compound & symmetry & system & method & remark & result & expt. \\
\hline
SnSb3 & R-3m & - & SevenNet-l3i5 (machine-learned potential) & - & V/N 31.7 Å³/atom & - \\
Zn$_{3}$Se$_{2}$S & Cmc2$_{1}$ & - & PET-MAD-S 1.6 (machine-learned potential) & - & average κ$_{L}$ at 300 K 14.64 W/m-K; directionally averaged lattice thermal conductivity at 300 K without isotope scattering 15.35 W/m-K & - \\
TiTe$_{2}$ & P6$_{3}$mc & +1.5% biaxial strain parallel to (0001) & r²SCAN+D3(BJ) & - & lattice parameter a 3.819 Å; unit-cell edge length c 13.30 Å; density 5.993 g/cc; average distance from each atom to its closest neighbor 2.770 Å; shortest Te–neighbor distance in the first coordination shell 2.767 Å; largest Te–ligand distance in the first coordination shell 2.776 Å & unstrained TiTe2 (P-3m1): density = 6.24 g/cm³ \\
TiGeO$_{4}$ & I$\bar{4}$m2 & -2% biaxial strain parallel to (001) & PBEsol & without LO-TO splitting & maximum zone-center phonon frequency (no LO-TO splitting) 796 1/cm & - \\